r2SCAN run on underdense amorphous InGaZnO4 of density 4.75 g/cm³, O atom (bonded to 2 In and 1 Zn; 2.96 Å from the defect) at an O vacancy (charge +2; the missing O was bonded to 2 In and 1 Ga; nearest metals Ga at 2.0 Å, In at 2.4 Å, Zn at 2.8 Å, Ga at 2.8 Å and In at 2.8 Å) (remark: such values missed their lab check; a learned potential made the glass; includes a lasting rearrangement of the glass) finished: quadrupole coupling C_Q of ¹⁷O = 4.53 MHz, field-gradient asymmetry η = 0.52
r2SCAN run on amorphous In-Ga-Zn oxide (In:Ga:Zn = 5:1:3), O atom (bonded to 1 In, 1 Ga and 2 Zn; 3.79 Å from the defect) at interstitial H (charge -1; as a hydroxyl; nearest metals Ga at 2.4 Å, In at 2.4 Å, In at 2.7 Å, Ga at 2.9 Å and In at 2.9 Å) (remark: such values missed their lab check; a learned potential made the glass; the structure isn't a minimum in HSE06; metals trap two of the electrons, and in HSE06 such forms are almost never as stable as charge +1; includes a lasting rearrangement of the glass) finished: quadrupole coupling C_Q of ¹⁷O = 2.57 MHz, field-gradient asymmetry η = 0.69